DFT results

the reaction Mo(NH2)(Cp)* → Mo(NH2)* + (Cp)* on Mo/N-terminated β-Mo2N(001) by rev-vdW-DF2 (remark: this method missed its lab check; DFT didn't follow the whole path) → activation barrier relative to the adsorbed reactant 1.44 eV
the reaction Si2H6* → 2 SiH3* on Mo/Si-terminated tetragonal MoSi2(110) by optB88-vdW//rev-vdW-DF2 (remark: the same calculation in rev-vdW-DF2 missed its lab check; an adsorbate has partly split; it probably has a faster way to split) → activation barrier relative to the adsorbed reactant 0.36 eV
surface reaction Rh(C2H5)(PF3)2_ads → Rh(PF3)2_ads + C2H5_ads at the Al/Rh-terminated (110) surface of RhAl by optB88-vdW//rev-vdW-DF2 (remark: the same calculation in rev-vdW-DF2 missed its lab check) → activation barrier relative to the adsorbed reactant 0.36 eV
the reaction CH3C(CH)CH* → CH3C(C)CH* + H* on N-terminated ε-TaN(10-11) by r2SCAN+rVV10//rev-vdW-DF2 (remark: the same calculation in rev-vdW-DF2 missed its lab check; the barrier may be far too high, as the path may not begin at the reactant's lowest pose) → activation barrier relative to the adsorbed reactant 1.11 eV
the reaction SiOC(CH3)(CHC(CH3)(O))* → acac* + Si* on Rh(111), acac: acetylacetonate by r2SCAN+rVV10//rev-vdW-DF2 (remark: the same calculation in rev-vdW-DF2 missed its lab check; the slab's lower magnetic state isn't used) → activation barrier relative to the adsorbed reactant 0.90 eV
the reaction WOF2* → WF2* + O* on Si-terminated tetragonal WSi2(112) by RPBE//rev-vdW-DF2 → activation barrier relative to the adsorbed reactant 0.77 eV, E_TS relative to the gas-phase reactant -1.61 eV
elementary step star-C4(ads) → CCC(ads) + C(ads) on the Al termination of Al3Ta(110), star-C4: three bare carbon atoms around a fourth by RPBE//rev-vdW-DF2 → activation barrier relative to the adsorbed reactant 1.13 eV
surface reaction Al(CH3)3Br_ads → Al(CH3)2Br_ads + CH3_ads at the Al/Sc-terminated (111) surface of Al3Sc by RPBE//rev-vdW-DF2 (remark: an adsorbate has partly split; an earlier saddle may be higher) → activation barrier relative to the adsorbed reactant 0.33 eV